DFT results

| compound | system | theory | remark | result |
|---|---|---|---|---|
| t-ZrO₂ (112) slab in vacuum (P42/nmc, 8 cation layers) | indexed with a = 3.6 Å, b = 3.6 Å, c = 5.2 Å, (2×1) surface cell, unpassivated | r2SCAN+rVV10 | not checked against measurements; it may have no barrier to the lower form; only metastable | surface energy (mean of both faces) 1.91 J/m2; relative energy with the bulk monoclinic (P21/c) phase set to zero 611.0 meV per cation; energy relative to the most stable structure found for this film 30 meV per cation; unsigned vacuum potential jump ΔV_vac between opposite faces 0.00 eV |
| a-Ga-Zn-O (cation ratio Ga:Zn = 1:1) | O atom (bonded to 4 Zn; 3.93 Å from the defect) at an O vacancy holding two H (charge +2; as one H on metal and a hydroxyl; the missing O was bonded to 2 Ga and 1 Zn; nearest metals Ga at 1.7 Å, Ga at 2.1 Å, Zn at 2.2 Å, Zn at 3.3 Å and Zn at 3.5 Å) | LAK on r2SCAN geometries | such values missed their lab check; a learned potential made the glass | ¹⁷O quadrupolar coupling constant C_Q 1.63 MHz |
| an isolated pair of neutral Se and In atoms | lowest electronic state found, relative to the separate atoms | scalar-relativistic MP2 | not checked against measurements | two-body interaction energy at 1 Å separation 187.6 eV; two-body interaction energy at 1.1 Å separation 117.3 eV; two-body interaction energy at 1.2 Å separation 74.63 eV; two-body interaction energy at 1.3 Å separation 47.88 eV; two-body interaction energy at 1.4 Å separation 30.56 eV; two-body interaction energy at 1.5 Å separation 19.06 eV |
| RuI₂ on CsCl-structured RuSi(110), mixed Ru/Si termination | - | rev-vdW-DF2 | - | shortest Ru-Si distance (adsorbate Ru, surface Si) 2.29 angstrom; nearest-neighbor distance from adsorbate Ru to surface Ru 2.84 angstrom; shortest I-Ru distance (adsorbate I, surface Ru) 2.77 angstrom; d(Ru–I) in the adsorbate 2.60 angstrom |